r²SCAN gives a neutral Sr vacancy in SrPtGe (P213) (Sr-rich) a formation energy before relaxation of 3.57 eV and a net moment change of 0.0 Bohr magnetons.
r2SCAN+rVV10 gives a neutral missing tellurium atom in Bi3SbTe6 (No. 166) (Wyck. 18h, x/a = 0.16, y/b = 0.84, z/c = 0.55, Te-rich chemical potentials) a formation energy before relaxation of 1.86 eV and a net moment change of 0.0 Bohr magnetons.
r²SCAN predicts that a neutral missing oxygen atom in Ga3Sr3SbSi2O14 (No. 150) (at (0.09, 0.22, 0.77), Wyckoff 6g, in the O-rich regime) has a formation energy before relaxation of 4.89 eV and a net moment change of 0.0 Bohr magnetons.
r²SCAN predicts that a neutral Au vacancy in Cu2Au6Al (Fmmm) (site 8h at 0 0.35 0, Au-rich) has a formation energy before relaxation of 0.74 eV and a net moment change of 0.0 Bohr magnetons.
r²SCAN predicts that a neutral N vacancy in Sr2BN2Cl (Pnma) (site 4c at 0.29 0.25 0.2, N-rich) has a formation energy before relaxation of 4.41 eV and a net moment change of 1 Bohr magnetons.
r²SCAN gives a neutral O vacancy in alpha-Bi2O3 (P21/c) (site 4e at 0.23 0.53 0.99, O-rich) a formation energy before relaxation of 3.64 eV and a net moment change of 0.0 Bohr magnetons.
r²SCAN gives a neutral Si vacancy in Ti3SiN (Cmcm) (Si-rich) a formation energy before relaxation of 3.55 eV.
r²SCAN predicts that a neutral missing barium atom in Ir3Ba2O9 (No. 197) (at the Ba-rich extreme) has a formation energy before relaxation of 7.86 eV and a net moment change of 1.3 Bohr magnetons.
r²SCAN gives a neutral missing aluminum atom in Al16Rh7Hf6 (No. 225) (32f site at (0.34, 0.34, 0.34), Al-rich conditions) a formation energy before relaxation of 2.83 eV and a net moment change of 0.0 Bohr magnetons.
r²SCAN gives a neutral missing tin atom in SnIrZr (No. 190) (at the Sn-rich extreme) a formation energy before relaxation of 3.24 eV and a net moment change of 0.0 Bohr magnetons.
r2SCAN+rVV10 gives a neutral missing tin atom in ottemannite Sn2S3 (4c site (0.02, 0.25, 0.17), under Sn-rich conditions) a formation energy before relaxation of 2.96 eV and a net moment change of 0.0 Bohr magnetons.
r²SCAN gives a neutral missing barium atom in V2CuBaO7 (No. 62) (at the Ba-rich extreme) a formation energy before relaxation of 10.68 eV and a net moment change of 0.0 Bohr magnetons.
r2SCAN+rVV10 predicts that a neutral missing magnesium atom in Cd3MgTe4 (No. 215) (at the Mg-rich extreme) has a formation energy before relaxation of 4.28 eV.
r2SCAN+rVV10 gives a neutral As vacancy in CuPt-ordered In2AsP (R3m) (As-rich) a formation energy before relaxation of 2.94 eV.
r2SCAN+rVV10 gives a neutral missing aluminum atom in AlGa4Sb5 (No. 160) (at the Al-rich extreme) a formation energy before relaxation of 3.13 eV.
r²SCAN gives a neutral La vacancy in LaPt2Si2 (P4/nmm) (La-rich) a formation energy before relaxation of 4.94 eV and a net moment change of 0.0 Bohr magnetons.
r²SCAN gives a neutral Ti vacancy in Ti4Cu2O (Fd-3m) (site 16c at 0 0 0, Ti-rich) a formation energy before relaxation of 2.60 eV and a net moment change of 0.6 Bohr magnetons.
r²SCAN gives a neutral missing bismuth atom in Bi2Ca4O9 (No. 165) (at the Bi-rich extreme) a formation energy before relaxation of 11.26 eV and a net moment change of 1 Bohr magnetons.
r2SCAN+U gives a neutral missing cobalt atom in Co8Sr8O23 (No. 107) (Wyckoff position 4b (0, 0.5, 0.25), in the Co-rich limit) a formation energy before relaxation of 5.93 eV and a net moment change of -3.5 Bohr magnetons.
r2SCAN+rVV10 gives a neutral missing cadmium atom in BeCd3Te4 (No. 121) (Wyckoff 4d, x = 0, y = 0.5, z = 0.25, cadmium-rich growth conditions) a formation energy before relaxation of 3.14 eV and a net moment change of 0.0 Bohr magnetons.
r²SCAN predicts that a neutral missing cobalt atom in Co12Ca2P7 (No. 174) (3j site at (0.09, 0.39, 0), Co-rich conditions) has a formation energy before relaxation of 1.13 eV and a net moment change of -1 Bohr magnetons.
r²SCAN predicts that a neutral missing carbon atom in LiH2C5O4 (No. 2) (C-rich chemical potentials, position 2i, (x, y, z) = (0.25, 0.43, 0.88)) has a formation energy before relaxation of 8.05 eV and a net moment change of 0.0 Bohr magnetons.
r²SCAN predicts that a neutral missing oxygen atom in BaIn2P4O14 (No. 15) (8f site at (0.07, 0.32, 0.41), O-rich conditions) has a formation energy before relaxation of 4.89 eV and a net moment change of 0.0 Bohr magnetons.
r²SCAN predicts that a neutral missing silicon atom in A15 Cr3Si (at the Si-rich extreme) has a formation energy before relaxation of 4.24 eV and a net moment change of 0.0 Bohr magnetons.
r²SCAN predicts that a neutral missing oxygen atom in YBO3 (No. 63) (4c site (0, 0.88, 0.25), under O-rich conditions) has a formation energy before relaxation of 6.60 eV and a net moment change of 0.0 Bohr magnetons.
r²SCAN gives a neutral missing erbium atom in YErSm2P4 (No. 10) (at the Er-rich extreme) a formation energy before relaxation of 7.86 eV.
r²SCAN gives a neutral missing ruthenium atom in AuRuY2 (No. 123) (at the Ru-rich extreme) a formation energy before relaxation of 1.06 eV and a net moment change of 0.0 Bohr magnetons.
r2SCAN+rVV10 predicts that a neutral missing arsenic atom in Ca4AsNTe (No. 63) (at the As-rich extreme) has a formation energy before relaxation of 4.62 eV.
r²SCAN predicts that a neutral missing phosphorus atom in NiVP (No. 62) (at the P-rich extreme) has a formation energy before relaxation of 3.74 eV and a net moment change of 0.3 Bohr magnetons.
r²SCAN predicts that a neutral missing vanadium atom in A15 CoV3 (at the V-rich extreme) has a formation energy before relaxation of 3.54 eV and a net moment change of 0.0 Bohr magnetons.
r²SCAN predicts that a neutral missing manganese atom in rhombohedral Al8Mn5 (lattice site 3a (0 0 0), μ_Mn at the Mn-rich limit) (remark: ends as Al on Mn's site beside a vacancy of Al) has a formation energy before relaxation of 2.09 eV and a net moment change of 2.6 Bohr magnetons.
r²SCAN gives a neutral Cr vacancy in Cr3Ir (Pm-3n) (Cr-rich) a formation energy before relaxation of 2.42 eV and a net moment change of 1.1 Bohr magnetons.